DFT results

r²SCAN+D3(BJ) run on ordered SnTe₁.₅S₀.₅ [No. 8], (010) in-plane biaxial strain of +1.5% finished: unit-cell edge length a = 27.18 Å, lattice parameter b = 3.949 Å, cell parameter along the c axis = 7.060 Å, mass per unit volume = 5.897 g/cm3, average nearest-neighbor distance = 2.797 Å, minimum first-shell distance around Te = 2.901 Å
PET-OMat-S (machine-learned potential) run on Sn₂Ru₃Mn₃ [No. 99] finished: B_0 = 109 GPa
r2SCAN run on BiGaO3 [I4/mcm] finished: m_h* (harmonic average over directions) = 1.536 m_0
PBE run on CuAu-ordered Ga₀.₅Al₀.₅As finished: atomic volume = 23.7 Å³ per atom